Simulation summary

According to r2SCAN+rVV10, a η′-Cu6Sn5(110)/cubic strontium sulfide (100) junction has a minimum interfacial distance of 2.28 Å and an interfacial dipole of 1.69 eV.
According to r2SCAN+rVV10 with HSE06 band edges, cubic magnesium aluminate (110) on cubic barium magnesium tungstate (110) has a barrier height for holes going from MgAl2O4 to Ba2MgWO6 of 0.214 eV and a barrier height for electrons going from Ba2MgWO6 to MgAl2O4 of 3.20 eV.
At the HSE06 with r2SCAN's spin-orbit shift level, WSSe on In2Se3-tet shows a calculated band gap of In2Se3-tet of 1.50 eV and a calculated band gap of WSSe of 1.90 eV.
At the r2SCAN+rVV10 level, an orthorhombic antimony trisulfide (100)/tetragonal InGaAs2(001) [zincblende (100)] junction shows a work of interfacial separation of 0.329 J/m², a minimum interfacial distance of 2.67 Å and an interfacial dipole of -0.313 eV.
At the r2SCAN+rVV10 level, a monoclinic tantalum trisulfide (10-2)/fcc gold(100) junction shows a work of interfacial separation of 0.740 J/m², a minimum interfacial distance of 2.38 Å and a contact potential Vc of -0.455 eV.
According to r2SCAN+rVV10, a hexagonal Zr5Al3C(10-10)/cubic lanthanum tristannide (110) junction has a work of interfacial separation of 2.52 J/m², a minimum interfacial distance of 2.73 Å and a contact potential Vc of 0.396 eV.
According to r2SCAN+rVV10 with HSE06 band edges, rhombohedral sodium yttrium sulfide (10-14) on hexagonal BaAgSb(0001), fit 2 has a barrier height for holes going from NaYS2 to BaAgSb of -3.17 eV and a barrier height for electrons going from BaAgSb to NaYS2 of -0.342 eV.
At the r2SCAN level, Zn3Co2Hf3 (space group Cmcm) shows a site magnetic moment (max.) of 0.97 Bohr magnetons, a saturation magnetization of 0.00 T, an unsigned degree of spin polarisation at EF of 0.00 % and a magnetic energy difference ΔE = E_other − EFM (lowest-energy other order) of -22 meV per magnetic atom.
At the r2SCAN+rVV10 level, a rhombohedral LaCuO2(01-12)/hexagonal YCuO2(11-20) junction shows a work of interfacial separation of 1.40 J/m², a minimum interfacial distance of 2.23 Å and an interfacial dipole of 0.0914 eV.
According to r2SCAN+rVV10 with HSE06 band edges, cubic yttrium oxide (110) on orthorhombic yttrium orthoaluminate (001) has a barrier height for holes going from Y2O3 to YAlO3 of 0.187 eV and a barrier height for electrons going from YAlO3 to Y2O3 of -1.49 eV.
At the r2SCAN level, Ga3Ni4Mg (space group Im-3m) shows a volume per atom of 12.2 Å3/atom.
At the r2SCAN+rVV10 level, R-3m BaTiF6(11-20) on R-3 BaSnF6(11-20) shows a work of interfacial separation of 0.781 J/m², a minimum interfacial distance of 2.69 Å and an interfacial dipole of 0.0815 eV.